We ran DFT (r2SCAN) on Cs₂LuAlO₄ (Pca2₁, #29) and found that its magnetic moment per atom is 0.0 μ_B/atom.